r²SCAN predicts that the neutral indium vacancy (VIn) (site 1 of 5) in In5GaAs4Sb2 in Pmm2, no. 25 (periodic cell with 24 atoms) (remark: doubtful: the moment doesn't fit the electron count, so bands are partly filled on this k-mesh) has a computed energy of the lowest unoccupied state relative to the highest occupied state of 0.000 eV.
GFN1-xTB (tight binding) gives As substituting for S (site 5 of 8) in TiSnPt2S8 in P3m1 (1 in 32) (remark: doubtful: it relaxed to a cell whose proportions differ from the given one's by over 8%) a computed energy of the lowest unoccupied state relative to the highest occupied state of 0.000 eV.
GGA-PBEsol predicts that GaAlNP in Pmn21, no. 31 has a computed energy of the lowest unoccupied state relative to the highest occupied state of 0.000 eV.
r2SCAN+rVV10 predicts that In6N2P3As in P3m1, no. 156 has a computed energy of the lowest unoccupied state relative to the highest occupied state of 0.000 eV.
DD-r2SCANH gives the neutral yttrium vacancy (VY) (site 3 of 3) in diyttrium triselenide in C2/m, no. 12 (periodic cell with 30 atoms) a computed energy of the lowest unoccupied state relative to the highest occupied state of 1.325 eV, a total magnetic moment per cell of 1 μB and a largest local spin magnetic moment μ_spin of 0.560 μB.
GGA-PBEsol predicts that a neutral gallium-on-indium antisite defect (GaIn) (next to 4 As) in In2Ga5As6Sb in R3m, no. 160 (periodic cell with 42 atoms) (remark: doubtful: it relaxed to a cell whose proportions differ from the given one's by over 8%) has a computed energy of the lowest unoccupied state relative to the highest occupied state of 0.000 eV.
HSE12 gives Hf substituting for Mo (site 2 of 2) in β′-MoO3 in P21/c (1 in 8) a computed energy of the lowest unoccupied state relative to the highest occupied state of 2.452 eV, a total magnetic moment per cell of 2 μB and a largest local spin magnetic moment μ_spin of 0.724 μB.
DSH predicts that neutral interstitial fluorine (F_i) in SrY2F8 in P4/mmm, no. 123 (periodic cell with 33 atoms) has a computed energy of the lowest unoccupied state relative to the highest occupied state of 6.794 eV, a total magnetic moment per cell of 1 μB and a largest local spin magnetic moment μ_spin of 0.959 μB.
HSE gives Pb3SnSe3Te in P4mm, no. 99 (remark: doubtful: the k-points may have missed a band edge, or a crossing of bands) a computed energy of the lowest unoccupied state relative to the highest occupied state of 0.138 eV.
DFT-LDA predicts that Cl substituting for Se in PtPdTe2Se2 in P21/c (1 in 8) has a computed energy of the lowest unoccupied state relative to the highest occupied state of 0.000 eV.
HSE predicts that bismuth at the hafnium position (BiHf) in hafnium pentatelluride in Cmcm, no. 63 (on 1 of 6 sublattice sites) has a computed energy of the lowest unoccupied state relative to the highest occupied state of 0.000 eV.
HSE06+D3(BJ) predicts that germanium at the aluminum position (GeAl) (site 1 of 3) in ordered In0.125Ga0.5Al0.375Se in P3m1, no. 156 (on 1 of 12 sublattice sites) has a computed energy of the lowest unoccupied state relative to the highest occupied state of 0.000 eV.